{"compound": "m-hafnium(IV) oxide", "method": "SevenNet-l3i5+D3(BJ) (machine-learned potential)", "formation enthalpy [eV per atom]": -3.63, "measured": "formation enthalpy -1113 kJ/mol (monoclinic, 298 K)"}